Computed values

1. cubic BAs, interstitial Ta diffusion, path: the lowest for long-range travel, charge +1: DFT (r2SCAN) (remark: not checked against measurements) activation barrier for hopping 3.06 eV, volume of migration, defined as +∂E_m/∂p 4.3 Å³, lowest slope of migration energy vs. tensile biaxial strain in the (001) plane among hop orientations -182 meV/%, dE_m/dε for in-plane biaxial strain, (001) plane (ε > 0 in tension, max. over orientations) 123 meV/%, lowest (signed) strain coefficient of the migration energy among orientations, under uniaxial tension along [110] -144 meV/%, max. dE_m/dε over orientations (uniaxial stress ∥ [110], tensile ε > 0) 90 meV/%